First-principles data

With r2SCAN+rVV10, we obtain for rhombohedral Tl3Ce3TiS8 (R-3m) a Vzz at the Tl nucleus of -8.75 ×10²¹ V/m², a η of the EFG at Tl of 0.36, a Vzz at the Ti nucleus of -0.91 ×10²¹ V/m², a η of the EFG at Ti of 0.04, an absolute value of eQV_zz/h at the titanium nucleus of 5.44 MHz and a highest Ti NQR frequency of 1.16 MHz.

Calculations on K3Np2PuS6 (C2/m) with r2SCAN+rVV10 yield a 5f-projected electron count per Pu site in the occupied bands of 5.3, a mean energy of the filled plutonium 5f states measured from the valence band edge of -0.75 eV, a 3p-projected electron count per S site in the occupied bands of 4.7 and a mean energy of the filled sulfur 3p states measured from the valence band edge of -3.14 eV.

With HSE, we obtain for KBeCrO3 (P21/m) a max abs(m) in Cr atomic spheres of 2.42 Bohr magnetons.

With r2SCAN+rVV10, we obtain for triclinic Sr(H2SO4)(HSO4)2 (P-1) a 1s-projected electron count per H site in the occupied bands of 0.4, a mean energy of the filled hydrogen 1s states measured from the valence band edge of -8.30 eV, a 3p-projected electron count per S site in the occupied bands of 1.3, a mean energy of the filled sulfur 3p states measured from the valence band edge of -6.15 eV, a 2p-projected electron count per O site in the occupied bands of 4.9 and a mean energy of the filled oxygen 2p states measured from the valence band edge of -2.86 eV.

Calculations on tetragonal ZrCo2Cu (P4/mmm) with r²SCAN yield a 4d-projected electron count per Zr site in the occupied bands of 3.3, a barycentre of the filled part of the Zr 4d band referenced to the Fermi energy of -3.07 eV, a 3d-projected electron count per Co site in the occupied bands of 7.9, a barycentre of the filled part of the Co 3d band referenced to the Fermi energy of -1.92 eV, a 3d-projected electron count per Cu site in the occupied bands of 9.6 and a barycentre of the filled part of the Cu 3d band referenced to the Fermi energy of -3.72 eV.

Calculations on CuSiF6·4H2O (P21/c) with r2SCAN+U+rVV10 yield a magnetisation μ0M of 0.068 T.

Calculations on monoclinic AuInAs2 (P2/m) with r²SCAN yield a hyperbolic window width of 0.00 eV and an average imaginary part of the interband relative permittivity (800–2500 nm) of 40.

With r2SCAN+rVV10, we obtain for YInTe2 (Pmmn) a volume of 33.0 A^3/atom.

Calculations on monoclinic LiPaS3 (C2/m) with r2SCAN+rVV10 yield a hole eff. mass (b direction) of 1.3 m₀, a hole effective mass mh* at 11° from the (100) normal of 1.6 m₀ and a mh* (11° from c) of 2.6 m₀.

Calculations on orthorhombic LaScTe3 (Pnma) with r2SCAN+rVV10 shifted to the HSE06 gap yield a RI (long-wavelength limit) of 3.19, a high-frequency dielectric constant ε∞ of 10.2, a 589 nm refractive index of 4.05, a long-wavelength refractive-index anisotropy of 0.123, a Δn at 589 nm of 0.221 and a direct absorption onset at α = 1 μm⁻¹ of 1.60 eV.

Calculations on rhombohedral Cs2KVF6 (R-3m) with r2SCAN+U yield a compression modulus of 40 GPa.

Calculations on CuAu5 (P4/mmm) with r²SCAN yield a compression modulus of 155 GPa.

With r²SCAN, we obtain for tetragonal Y2Ga9Al (P4/mmm) a formation enthalpy of -0.29 eV/atom.

With r²SCAN, we obtain for monoclinic Sc6GaP2S3 (C2/m) a 3d-projected local density of states at the Fermi level per eV per scandium atom of 0.41, a 4s-projected local density of states at the Fermi level per eV per gallium atom of 0.003, a 4p-projected local density of states at the Fermi level per eV per gallium atom of 0.34, a 3p-projected local density of states at the Fermi level per eV per phosphorus atom of 0.058 and a 3p-projected local density of states at the Fermi level per eV per sulfur atom of 0.051.

Calculations on orthorhombic SrBi2Ta2O9 (Cmc2_1) with r2SCAN+rVV10 yield an in-plane electron mass of 0.66 m₀, an electron effective mass mn* (density of states) of 3.3 m₀, an effective density of states at the conduction band edge at 300 K of 1.5e+20 per cm³, an energy difference between the first and second conduction bands of 0.00 eV, an effective hole mass of 4.6 m₀ and an in-plane hole effective mass of 3.1 m₀.

With HSE, we obtain for tetragonal HgFeBr4 (P-42c) a max abs(m) in Fe atomic spheres of 3.56 Bohr magnetons.

Calculations on LaAuOTe (Cmme) with r2SCAN + SOC yield a spin-splitting energy ΔE (VB) of 0.00 meV, a valence-band spin-splitting constant of 0.00 eV Å, a spin-splitting energy ΔE (CB) of 0.00 meV and a linear spin-splitting coefficient of the conduction band of 0.00 eV Å.

With r²SCAN, we obtain for Li2Ni12P7 (P-6) a stiffness matrix element C11 of 272 GPa, a stiffness matrix element C12 of 141 GPa, a stiffness matrix element C13 of 123 GPa, a stiffness matrix element C33 of 216 GPa and a stiffness matrix element C44 of 37.9 GPa.

With r²SCAN, we obtain for orthorhombic MnRuP (Pnma) a N(EF) of 0.055 per eV per atom.

With r²SCAN, we obtain for rhombohedral BiRhF6 (R-3) a G of 17.1 GPa, a Young's modulus of 42.1 GPa, a Poisson's ratio of 0.23, a mass density of 6.00 g/cm^3, a hydrostatic bulk modulus of 23.7 GPa and a universal anisotropy index A^U of 5.0.

Calculations on orthorhombic LaY2Pt4 (Immm) with r²SCAN yield a real permittivity ε′ at 633 nm of 8.2 and an imaginary part of the dielectric function at 633 nm of 14.

With r2SCAN+rVV10, we obtain for triclinic C17H16N2O4S (P-1) a me* along [1−10] of 1.5 m₀, an effective mass mn* for electrons 13° away from [111] of 33 m₀ and an effective mass mn* for electrons 11° away from [11−1] of 50 m₀.

With r2SCAN+rVV10, we obtain for monoclinic Ag2HgSnSeS3 (Cm) a B/G ratio of 4.10, a longitudinal sound velocity of 3.37 km s⁻¹, a speed of sound (transverse waves) of 1.45 km s⁻¹, a Debye sound velocity vD of 1.63 km s⁻¹, a characteristic Debye temperature Θ of 166 K and a κ_min of 0.41 W/m-K.

Calculations on HfNb5C6 (C2/m) with r²SCAN yield a nearest-neighbour bond length d(Nb–C) of 2.24 Å and a nearest-neighbour bond length d(Hf–C) of 2.26 Å.